Q: What does r2SCAN+rVV10 give for the reaction Si-H* + Zr(NEtMe)4 → Si-Zr(NEtMe)3* + HNEtMe (ligand exchange on a hydrogen-ended surface) on Si(100)-(2×1), with one H on each dimer atom (1.18 nm² cell) (remark: crowded by its periodic images; its k-points omit Γ, so the gap may be too wide; the saddle covers only part of the step)?
A: The calculated gap of the thin slab with its surface states (at the transition state) is 1.58 eV.

Task: estimate the r2SCAN+rVV10 result for the etch step (*Ge)SiH3 + *Ge-H → *Ge + *Ge + SiH4(g) (SiH4 leaving, with a neighbour's H; once the site has reacted with 2 H2) on Si0.5Ge0.5(100)-(2×1), with one H on each dimer atom (at the Si that starts bonded to H at 1.48, H at 1.48, H at 1.49 and Ge at 2.39 Å, whose 2.39 Å bond breaks, 1.22 nm² cell) (remark: its k-points omit Γ, so the gap may be too wide; may include the relief of strain in an etched pit; one random arrangement of the alloy).
Answer: calculated gap of the thin slab with its surface states (after the step, with any gaseous product gone) 0.73 eV

Q: What does HSE06-D3(BJ)//r2SCAN+rVV10 give for the etch step (*N)3SiF + H2O(g) → (*N)2SiF(OH) + *NH (H2O breaking the Si-N back bond) on β-Si3N4(10-10) with 4.5 NH2 and 4.5 NH per nm² (1.32 nm² cell)?
A: The calculated gap of the thin slab with its surface states (before the step) is 4.85 eV, the highest occupied level of the slab (before the step, relative to vacuum) is -5.67 eV and the lowest unoccupied level of the slab (before the step, relative to vacuum) is -0.82 eV.

Q: What does HSE06-D3(BJ)//r2SCAN+rVV10 give for the etch step CH3Cl(g) → CH3 (on 1 O) + Cl (on 3 Y) (CH3Cl breaking its C-Cl bond) on bare bixbyite Y2O3(111) (1.94 nm² cell)?
A: The calculated gap of the thin slab with its surface states (before the step) is 4.36 eV, the highest occupied level of the slab (before the step, relative to vacuum) is -6.38 eV, the lowest unoccupied level of the slab (before the step, relative to vacuum) is -2.01 eV, the calculated gap of the thin slab with its surface states (at the transition state) is 2.05 eV and the calculated gap of the thin slab with its surface states (with the products adsorbed) is 4.39 eV.

Q: What does HSE06-D3(BJ)//r2SCAN+rVV10 give for the reaction O-TaCl4* + H2O → O-TaCl3(OH)* + HCl (co-reactant's ligand exchange; following O-H* + TaCl5 → O-TaCl4* + HCl; the grafted Ta is bonded to one O and two OH of the surface) on α-Al2O3(0001) hydroxylated to 15.3 bridging OH/nm² (computational cell spanning 1.37 nm^2)?
A: The calculated gap of the thin slab with its surface states (before the step) is 4.32 eV, the highest occupied level of the slab (before the step, relative to vacuum) is -7.66 eV, the lowest unoccupied level of the slab (before the step, relative to vacuum) is -3.34 eV, the calculated gap of the thin slab with its surface states (at the transition state) is 3.81 eV, the calculated gap of the thin slab with its surface states (after the step, with any gaseous product gone) is 4.77 eV and the highest occupied level of the slab (after the step, with any gaseous product gone, relative to vacuum) is -7.76 eV.

Task: estimate the HSE06-D3(BJ)//r2SCAN+rVV10 result for the etch step *NH2 + *NH → *N + NH3(g) (NH3 forming from NH2 and a neighbouring NH; once the site has reacted with 3 HBr) on clean AlN(10-10) surface (lateral cell size: 0.93 nm²) (remark: the initial surface may have a lower form).
Answer: calculated gap of the thin slab with its surface states (before the step) 3.81 eV, highest occupied level of the slab (before the step, relative to vacuum) -7.31 eV and lowest unoccupied level of the slab (before the step, relative to vacuum) -3.49 eV

Q: What does HSE06-D3(BJ)//r2SCAN+rVV10 give for the etch step (*Ge)2(*GeH)Ge• + CH2F2(g) → (*Ge)2(*GeH)GeF + CH2F(g) (the dangling bond taking F from CH2F2) on (100) germanium with a 2×1 dimer reconstruction and every dimer atom singly H-terminated (lateral cell size: 1.28 nm²) (remark: its k-points omit Γ, so the gap may be too wide)?
A: The calculated gap of the thin slab with its surface states (before the step) is 1.09 eV, the highest occupied level of the slab (before the step, relative to vacuum) is -5.11 eV, the lowest unoccupied level of the slab (before the step, relative to vacuum) is -4.02 eV, the calculated gap of the thin slab with its surface states (at the transition state) is 0.92 eV, the calculated gap of the thin slab with its surface states (after the step, with any gaseous product gone) is 1.75 eV and the highest occupied level of the slab (after the step, with any gaseous product gone, relative to vacuum) is -5.41 eV.

Task: estimate the HSE06-D3(BJ)//r2SCAN+rVV10 result for the etch step (*O)2SiF2 + HF(g) + HF(g) → (*O)SiF3 + *OH + HF(g) (HF breaking the Si-O back bond, with a second HF as the proton's relay; once the site has reacted with 2 HF) on α-quartz SiO2(0001) (bare, siloxane-bridged surface, no silanols) (lateral cell size: 1.44 nm²) (remark: one edge is a state of the slab's back).
Answer: calculated gap of the thin slab with its surface states (before the step) 7.52 eV, highest occupied level of the slab (before the step, relative to vacuum) -9.76 eV, lowest unoccupied level of the slab (before the step, relative to vacuum) -2.25 eV, calculated gap of the thin slab with its surface states (at the transition state) 7.55 eV, calculated gap of the thin slab with its surface states (after the step, with any gaseous product gone) 7.45 eV and highest occupied level of the slab (after the step, with any gaseous product gone, relative to vacuum) -9.58 eV

Task: estimate the r2SCAN+rVV10 result for the etch step *SbH + HF(g) → F (on 1 Ga) + *SbH-H (HF splitting its H-F bond; once the site has reacted with 1 HF) on clean GaSb(110) surface (lateral cell size: 1.58 nm²) (remark: its k-points omit Γ, so the gap may be too wide).
Answer: calculated gap of the thin slab with its surface states (before the step) 1.33 eV, calculated gap of the thin slab with its surface states (at the transition state) 1.20 eV and calculated gap of the thin slab with its surface states (with the products adsorbed) 1.18 eV

Q: What does HSE06-D3(BJ)//r2SCAN+rVV10 give for the etch step CHF3(g) → CF2 (near the surface, with no covalent bond to it) + F (on 1 C) + H (on 1 C) (CHF3 breaking its C-F bond) on bare diamond(100), with symmetric dimers (2×1) (1.01 nm² cell) (remark: its k-points omit Γ, so the gap may be too wide; other bonds change too; r2SCAN+rVV10's magnetism here may be an artefact)?
A: The calculated gap of the thin slab with its surface states (at the transition state) is 2.31 eV.

Task: estimate the HSE06-D3(BJ)//r2SCAN+rVV10 result for the etch step (*N)(*O)2SiF + H2O(g) → (*O)2SiF(OH) + *NH (H2O breaking the Si-N back bond) on amorphous Si2N2O surface with 1.7 NH2/nm², 3.4 OH/nm² and 3.4 NH/nm² (initial Si coordination: F 1.59, O 1.62, O 1.62, N 1.70 Å, 1.70 Å bond broken, cell area 1.18 nm²) (remark: its edge-sharing tetrahedra may be unusually reactive; one patch of a glass that a learned potential made; one site of one small amorphous model; the path runs on past a lower adduct; the surface is metastable, as it has a lower form).
Answer: calculated gap of the thin slab with its surface states (with the products adsorbed) 5.17 eV

Q: What does HSE06-D3(BJ)//r2SCAN+rVV10 give for the etch step ClF3(g) → ClF2 (on 1 O) + F (on 1 Ge) (ClF3 breaking its Cl-F bond) on clean (110) face of GeO2 in the tetragonal rutile structure (lateral cell size: 1.07 nm²) (remark: sensitive to the slab's thickness)?
A: The calculated gap of the thin slab with its surface states (before the step) is 3.49 eV, the highest occupied level of the slab (before the step, relative to vacuum) is -9.18 eV, the lowest unoccupied level of the slab (before the step, relative to vacuum) is -5.68 eV and the calculated gap of the thin slab with its surface states (with the products adsorbed) is 3.54 eV.

Q: What does HSE06-D3(BJ)//r2SCAN+rVV10 give for the etch step HF(g) → F (on 1 La) + H (on 1 O) (HF splitting its H-F bond, starting over La and O) on hexagonal La2O3, clean (0001) surface (lateral cell size: 1.20 nm²)?
A: The calculated gap of the thin slab with its surface states (before the step) is 5.38 eV, the highest occupied level of the slab (before the step, relative to vacuum) is -6.45 eV, the lowest unoccupied level of the slab (before the step, relative to vacuum) is -1.07 eV and the calculated gap of the thin slab with its surface states (with the products adsorbed) is 5.36 eV.

Q: What does r2SCAN+rVV10 give for the reaction NH2(g) + H* → NH3(g) (abstraction by a radical) at a surface C atom on H-covered 4H-SiC(000-1) (0.98 nm² cell) (remark: its k-points omit Γ, so the gap may be too wide)?
A: The calculated gap of the thin slab with its surface states (before the step) is 3.24 eV, the calculated gap of the thin slab with its surface states (at the transition state) is 0.96 eV and the calculated gap of the thin slab with its surface states (after the step, with any gaseous product gone) is 1.29 eV.

Task: estimate the HSE06-D3(BJ)//r2SCAN+rVV10 result for a neutral Ga atom on Si's site in H-Si(110) surface (computational cell spanning 1.25 nm^2) (remark: its electronic state is in doubt; its k-points omit Γ, so the gap may be too wide).
Answer: calculated gap of the thin slab with its surface states (with Ga in the sixth atomic layer) 0.12 eV, highest occupied level of the slab (with Ga in the sixth atomic layer, relative to vacuum) -5.11 eV and lowest unoccupied level of the slab (with Ga in the sixth atomic layer, relative to vacuum) -5.00 eV

Task: estimate the HSE06-D3(BJ)//r2SCAN+rVV10 result for a neutral In atom on Si's site in H-passivated Si(001)-2×1 (computational cell spanning 2.36 nm^2) (remark: its electronic state is in doubt; its k-points omit Γ, so the gap may be too wide).
Answer: calculated gap of the thin slab with its surface states (with In in the sixth atomic layer) 0.38 eV, highest occupied level of the slab (with In in the sixth atomic layer, relative to vacuum) -5.18 eV, lowest unoccupied level of the slab (with In in the sixth atomic layer, relative to vacuum) -4.80 eV, calculated gap of the thin slab with its surface states (with In in the ninth atomic layer) 0.35 eV, highest occupied level of the slab (with In in the ninth atomic layer, relative to vacuum) -5.12 eV and lowest unoccupied level of the slab (with In in the ninth atomic layer, relative to vacuum) -4.77 eV